r2SCAN predicts that HfZr₄N₄ [C2/m] has a calculated VBM–CBM gap of 0.0 eV.